MoCl5 adsorbed on a full inhibitor layer of CF3COOH (bound by CF3COOH + OH* → C2O2F3* + H2O; 3.4 per nm²), less one molecule per cell, on amorphous SiO2 with 4.1 OH per 100 Å² of surface (1.45 nm² supercell, gas pressure 10 Pa) was studied in transition-state theory on rev-vdW-DF2//r2SCAN+rVV10 (remark: not checked against measurements; one patch of a glass that a learned potential made; the slab has a lower form; with estimated vibrations), where its log10 of the equilibrium fractional coverage by the intact molecule at 400 °C, ignoring reactions equals -9.2.